Calculated properties

Calculations on the vapor-phase ligand metathesis of W(CH3)3Br2 with Al(CH3)3 giving W(CH3)4Br and Al(CH3)2Br with PBE0-D3(BJ)//ωB97X-D3(BJ) (remark: not checked against measurements; strong spin-orbit coupling is left out) yield an enthalpy of TS 1 of 2 at 298 K relative to the separated reactants, doublet surface of -12.4 kJ mol⁻¹.